{"compound": "Rh(cod)Cp adsorbed on Rh(211)", "system": "cod: 1,5-cyclooctadiene", "method": "optB88-vdW//rev-vdW-DF2", "remark": "the same calculation in rev-vdW-DF2 missed its lab check", "formation energy (against Rh(cod)Cp(g)) [eV]": -3.07, "energy of formation from Rh(s), CH4(g) and H2(g) [eV]": 10.86}
{"compound": "monoclinic (P21/c) ZrO2 with La on 3.12% of the cation sites and F on 1.56% of the anion sites", "system": "stress-free, one quasi-random Zr31LaO63F cell", "method": "HSE06 hybrid DFT", "remark": "not checked against measurements", "computed bandgap (counting any defect levels) [eV]": 5.35}
{"compound": "amorphous In-Ga-Zn oxide (In:Ga:Zn = 1:3:2)", "system": "Ga atom (neighbours O at 1.80, 1.83 and 1.90 Å; H at 1.72 Å; nearest metal Ga at 3.16 Å; 1.72 Å from the defect) at an O vacancy holding one H (charge +1; as H on metal; the missing O was bonded to 2 Ga and 1 Zn; nearest metals Ga at 1.9 Å, Zn at 1.9 Å, Ga at 2.4 Å, Ga at 3.7 Å and Zn at 3.9 Å)", "method": "r2SCAN meta-GGA", "remark": "not checked against measurements; a learned potential made the glass; without the cell's charged background, about 0.2 eV higher per unit of positive charge; with the core hole its sign may differ", "initial-state chemical shift of the Ga 1s binding energy from its mean in the defect-free film [eV]": 0.35, "ΔEB(Ga 1s, initial state) with respect to the same site in the defect-free cell [eV]": 0.65}
{"compound": "Sr3Zr2O7 in the Ruddlesden-Popper structure", "system": "stress-free, space group Cmc21, the ideal Ruddlesden-Popper cell's axes a ≤ b", "method": "PBEsol on r2SCAN+rVV10 geometries", "remark": "not checked against measurements", "mean O Born charge Z* parallel to a [e]": -2.71, "site-averaged b-axis Born effective charge of oxygen [e]": -2.71, "mean oxygen Born dynamical charge along c [e]": -2.64}
{"compound": "aqueous complex formation ([Zn(H2O)6]^2+ + C2H2O2S^2- = [Zn(C2H2O2S)(H2O)4] + 2 H2O)", "system": "ligand, in any protonation state: thioglycolate", "method": "ωB97M-V/SMD//B3LYP-D4 with 12 explicit outer waters", "remark": "this method missed its lab check; the method's mean absolute error on like measurements is 1.8 log units", "decadic logarithm of the complexation constant at 25 °C": 9.8, "ΔG°_rxn(25 °C) [kJ mol⁻¹]": -56.1}
{"compound": "amorphous SiO2 with 4.1 F per nm²", "system": "etch step (*O)SiF3 + ClF3(g) → *OClF2 + SiF4(g) (ClF3 breaking the last Si-O back bond; once the site has reacted with 1 HF), at the Si that starts bonded to F at 1.56, F at 1.57, F at 1.57 and O at 1.61 Å, whose 1.61 Å bond breaks, 1.45 nm² cell", "method": "transition-state theory on HSE06-D3(BJ)//r2SCAN+rVV10", "remark": "r2SCAN+rVV10 missed its lab check on barriers; a lower path may exist; one patch of a glass that a learned potential made; one site of one small amorphous model; the surface is metastable, as it has a lower form", "log10 reaction rate (s⁻¹ per free site, from gas, 1 Torr, 25 °C)": -8.5, "log10 reaction rate (s⁻¹ per free site, from gas, 1 Torr, 250 °C)": -4.8, "log10 reaction rate (s⁻¹ per free site, from gas, 1 Torr, 600 °C)": -2.7, "common logarithm of the rate coefficient in s⁻¹ for crossing the barrier from the adsorbed state at 25 °C": 0.6, "common logarithm of the rate coefficient in s⁻¹ for crossing the barrier from the adsorbed state at 250 °C": 5.0}
{"compound": "CHCCHC adsorbed on Ru(10-11)", "method": "rev-vdW-DF2", "d_min(C–Ru), adsorbate C to surface Ru [Å]": 2.04, "maximum C-C bond length within the adsorbate [Å]": 1.45, "longest C–H bond in the adsorbed species [Å]": 1.10}
{"compound": "amorphous indium gallium oxide with an atomic In:Ga ratio of 1:1", "system": "Ga atom (neighbours O at 1.82, 1.89, 1.98 and 2.05 Å; H at 1.66 Å; nearest metal Ga at 2.98 Å; 1.66 Å from the defect) at an O vacancy holding one H (charge +1; as H on metal; the missing O was bonded to 3 In and 1 Ga; nearest metals Ga at 1.9 Å, In at 2.2 Å, In at 2.5 Å, In at 2.8 Å and In at 3.2 Å)", "method": "r2SCAN ΔSCF", "remark": "not checked against measurements; a learned potential made the glass; without the cell's charged background, about 0.2 eV higher per unit of positive charge", "core-electron binding energy shift ΔCEBE of Ga 2p from the Ga mean in the defect-free film [eV]": -0.01}
{"compound": "the Al adatom on Al/Li-terminated L12 Al3Li(111)", "system": "top atoms shifted to the lowest form found in the cut's own cell", "method": "PBEsol + transition-state theory with r2SCAN vibrations", "remark": "the same calculation in r2SCAN missed its lab check on pure metals' adatoms; its lowest form is Al on Li's site plus Li adatom; this form of the face wouldn't be stable in equilibrium", "log10 of the single-defect diffusivity transverse to [10-1] in cm² s⁻¹ at 300 °C": -11.6, "log10 [δ_sD_s (cm³/s)] across [10-1], 100 °C, stoichiometric compound": -28.9, "log10 [δ_sD_s (cm³/s)] across [10-1], 300 °C, stoichiometric compound": -22.1, "log10 [δ_sD_s (cm³/s)] across [10-1], 400 °C, stoichiometric compound": -20.2}
{"compound": "indium gallium zinc oxide (InGaZnO4)", "space_group": "#10", "system": "oxygen divacancy, with its cations ordered, in its lowest form at each charge", "method": "DD-r2SCAN", "remark": "not checked against measurements", "lowest of the three principal elastic dipole components, charge +2, Fermi level pinned to the VBM (positive = lattice dilation) [eV]": -9.0, "elastic dipole tensor, middle principal component, q = +2, EF at VBM, positive if the defect expands the lattice [eV]": 7.1, "elastic dipole tensor, max. principal value (q = +2, EF at VBM, > 0 for expansion) [eV]": 15.4}
{"compound": "H interstitial in 2:1:2 (In:Ga:Zn) amorphous In-Ga-Zn oxide", "system": "mean over sites", "method": "HISS", "remark": "a learned potential made the glass; not checked against measurements; leaves out levels buried in the valence band, so may be too shallow; some of its traps are shallow in r2SCAN, and may ionise in a larger cell", "filled Kohn-Sham defect level relative to the conduction band minimum (charge -1, as a hydroxyl beside two trapped electrons) [eV]": -1.14}
{"compound": "clean p(2×2)-reconstructed Ge(100) surface with asymmetric (buckled) dimers after uptake of 12.5 H atoms/nm²", "system": "reaction 1/2 H2(g) → H(surface), 1.28 nm² cell", "method": "HSE06//r2SCAN+rVV10", "remark": "r2SCAN+rVV10 missed its lab check on metals; a rebuilt layer, which a real surface needn't reach", "avg. reaction energy, zero to current coverage [eV]": -0.28, "ΔEr averaged over the coverage interval starting at 9.4 nm⁻² and ending at this coverage [eV]": 0.16}
{"compound": "gas-phase reaction Al(CH3CH(CH2)CH3)2(acac) → AlH(CH3CH(CH2)CH3)(acac) + CH3C(CH2)CH3", "system": "acac: acetylacetonate", "method": "optB88-vdW//PBE0-D3(BJ)", "remark": "the same calculation in ωB97M-V missed its lab check", "ΔrH(298 K) [kJ mol⁻¹]": 94.8}
{"compound": "an adlayer of atomic F on Al/Rh-terminated RhAl(110)", "system": "1.01 nm² cell", "method": "rev-vdW-DF2", "remark": "not checked against measurements; the surface itself rearranges; at best metastable in rev-vdW-DF2; may be far too high, as forms that rebuild the surface were set aside", "mean formation energy per adsorbate at 13.8 per nm², against F2(g) [eV]": -3.52, "mean formation energy per adsorbate at 15.8 per nm², against F2(g) [eV]": -3.43}
{"compound": "L12 Pt3Zn", "method": "RPBE + Boltzmann transport with electron-phonon scattering", "remark": "the same calculation in r2SCAN missed its lab check", "electron-phonon resistivity ρe-ph at T = 295 K [μΩ cm]": 16.9, "carrier mean free path of the electrons at 295 K, as the ρλ product over the electron-phonon resistivity [nm]": 4.02}
{"compound": "gas-phase reaction AsH2(nPr) → AsH + C3H8", "method": "CCSD(T)//PBE0-D3(BJ)", "remark": "not checked against measurements", "ΔH_rxn at 298 K [kJ mol⁻¹]": 122.3}
{"compound": "amorphous indium zinc oxide with an atomic In:Zn ratio of 1:3", "system": "O atom (bonded to 5 Zn; to 4 Zn without the defect; 2.64 Å from the defect) at an O vacancy (charge 0; the missing O was bonded to 1 In and 3 Zn; nearest metals Zn at 1.7 Å, In at 1.9 Å, Zn at 1.9 Å, Zn at 2.2 Å and Zn at 3.0 Å)", "method": "HSE06 on r2SCAN geometries", "remark": "such values missed their lab check; a learned potential made the glass; it may ionize in a larger cell", "nuclear quadrupole coupling constant C_Q of ¹⁷O [MHz]": -2.93}
{"compound": "reaction Ir(acac)3(g) + 11/6 (CH3)3CNH2(g) → Ir(s) + 6 CH3C(CH2)OH(g) + 5/6 CH3CCH(g) + 11/6 HCN(g)", "system": "acac: acetylacetonate", "method": "rev-vdW-DF2", "remark": "this method missed its lab check, putting depositions too far uphill", "ZPE-uncorrected reaction energy (electronic energies only) [eV]": 7.94, "free energy change of the reaction at 200 °C, 1 bar of each gas [eV]": 2.42, "free energy change of the reaction at 300 °C, 1 bar of each gas [eV]": 1.38, "free energy change of the reaction at 400 °C, 1 bar of each gas [eV]": 0.35}
{"compound": "tetragonal KNbO3(001) thin film (space group P4mm) with palladium (001) top and bottom electrodes shorted together", "system": "16 cation planes thick, ending in NbO2 below and KO above, fcc Pd strained to fit the film, abrupt single-domain model, polarized toward the top interface", "method": "TASK on r2SCAN+rVV10 geometries", "remark": "not checked against measurements; carriers spilled into the film in r2SCAN+rVV10, so barriers and fields reflect a pinned band edge, not the interface", "E⊥ in the film (normal to the film plane, negative if opposing P) [MV/cm]": 1.9}
{"compound": "gas-phase reaction TiCp(OMe)3 + H2 → TiCpH(OMe)2 + MeOH", "method": "ωB97M(2)//PBE0-D3(BJ)", "remark": "not checked against measurements", "ΔH_rxn at 298 K [kJ mol⁻¹]": 113.4}
{"compound": "zinc-blende InAs", "space_group": "F-43m", "system": "Ge on As's site, charge -1, no free-carrier scattering, 1e20 defects/cm³", "method": "HSE06 (partly with r2SCAN force constants) + T-matrix and Boltzmann transport", "remark": "the same calculation in r2SCAN missed its lab check on dopants that give free carriers; the defect's scattering is probably a little low; the change in the bonds probably reaches beyond the atoms calculated", "average phonon-defect scattering rate at 0.5 THz [ns⁻¹]": 0.0064, "average phonon-defect scattering rate at 1 THz [ns⁻¹]": 0.22, "average phonon-defect scattering rate at 1.5 THz [ns⁻¹]": 9.9, "average phonon-defect scattering rate at 2 THz [ns⁻¹]": 9.4}
{"compound": "reaction Ni(CH2CHCH2)(Cp)* + H* → Ni(CH2CHCH2)* + CpH* on Ni/Si-terminated NiSi(111)", "method": "harmonic transition-state theory on r2SCAN+rVV10//rev-vdW-DF2", "remark": "the same calculation in rev-vdW-DF2 missed its lab check on barriers; the path may rise further; the barrier may be far too high, as the path may not begin at the reactant's lowest pose; only an estimate, as no saddle converged", "log10 k_fwd (s⁻¹ per site, unit coverages) at 200 °C": -5.8, "log10 k_fwd (s⁻¹ per site, unit coverages) at 300 °C": -2.5, "log10 k_fwd (s⁻¹ per site, unit coverages) at 400 °C": -0.2, "log10 of the reverse rate constant in s⁻¹ at 300 °C, per site at unit coverages": -19.1}
{"compound": "ZnO (P63mc) with Ga on 2.08% of the Zn sites (8.8×10²⁰ cm⁻³)", "system": "periodic array of neutral dopants, at the undoped r2SCAN lattice, no spin-orbit coupling", "method": "TASK on r2SCAN geometries", "remark": "not checked against measurements", "Fermi level position above the CBM [eV]": 0.982}
{"compound": "intermetallic Rb4Au7Sn2", "space_group": "#166", "system": "r2SCAN structure", "method": "r2SCAN meta-GGA", "ballistic conductance per unit area across the (0001) plane [×10¹⁵ S/m²]": 0.200, "ballistic conductance per unit area across the (10-10) plane [×10¹⁵ S/m²]": 0.147, "ballistic conductance per unit area across the (11-20) plane [×10¹⁵ S/m²]": 0.145, "ballistic conductance per unit area across the (10-11) plane [×10¹⁵ S/m²]": 0.149}